[RPBE] WGeSi(110) slab (I4mm), 9.3 Å thick: density of states within about 0.2 eV of the Fermi energy = 0.597 states/eV per atom
[PBEsol] Ta3CN2 (Amm2), (010) surface, 4.5 Å film: density of states within about 0.2 eV of the Fermi energy = 0.958 states/eV per atom
[rev-vdW-DF2] CuO(101) slab (P4_2/mmc), 5.1 Å thick: density of states within about 0.2 eV of the Fermi energy = 0.639 states/eV per atom
[r2SCAN] NbAl5(10-10) slab (P6_322), 8.7 Å thick: density of states within about 0.2 eV of the Fermi energy = 0.465 states/eV per atom